Simulation summary

We ran TM on the (11-20) facet of InAg6Sr2 [P-3m1] (12.3 Å thick film) and found that its D(E) averaged from about 0.2 eV below to about 0.2 eV above E_F is 0.476 states/eV per atom. When Cr_Ti (site 1 of 2) in NbTi2HfN4 [P4mm] (sublattice concentration 1/8) is calculated with DFT-HSE06 (remark: doubtful: it includes the strain energy of another functional's geometry), the ΔE_sub is 2.71 eV. We ran DFT-r2SCAN on Eu_Sr (next to 4 Rh and 4 Si) in Rh2Sr2GeSi [P4mm] (sublattice concentration 1/8) and found that its ΔE_sub is -0.17 eV. We ran DFT-PBEsol on the (10-10) facet of Ga2Ni2ScLa [P-3m1] (7.4 Å thick film) (remark: doubtful: the cells may differ in a second way, such as a distortion that only some of them made, so their differences needn't come from the stated change) and found that its γ_surf is 1.26 J m⁻². When Sc2Mn3Cd4 [Fmmm] is calculated with DFT-PBEsol (remark: doubtful: it relaxed to a cell whose proportions differ from the given one's by over 8%), the mean atomic volume is 17.3 Å³ per atom. We ran DFT-r2SCAN on Vac_Si (q = 0) in AuSiAs [P1] (36-atom cell, μ_i = μ_i(pure element)) and found that its E_form is 2.96 eV. We ran DFT (LDA) on Nb_Mo in Mo2WTaSe8 [Imm2] (sublattice concentration 1/4) (remark: doubtful: it includes the strain energy of another functional's geometry) and found that its ΔE_sub is -0.62 eV. We ran DFT-PBEsol on NiSb7Te6 [C2/m] (dopants close together) (remark: doubtful) and found that its pairwise interaction energy ΔE_int (positive = repulsive) is -0.210 eV. When the (11-20) facet of cesium hexafluoroiodate(V) [R-3] (16.2 Å thick film) is calculated with DFT-PBEsol, the valence band maximum below the vacuum level is 7.63 eV. We ran DFT (LDA) on Cu_Zn (site 2 of 2) in HZn2BO4 [P2_1] (sublattice concentration 1/8) and found that its M_tot per cell is 1 Bohr magnetons and its largest atomic spin magnetic moment is 0.580 Bohr magnetons. We ran PET-OMat-S (machine-learned potential) on the (11-20) facet of Cd3Mg2S4Te [R3m] (8.3 Å thick film) and found that its γ_surf is 0.32 J m⁻². We ran r2SCAN+D3(BJ) on Vac_Ti (q = 0) in TiP2S6 [R3] (36-atom cell, μ_i = μ_i(pure element)) and found that its E_form is 8.82 eV.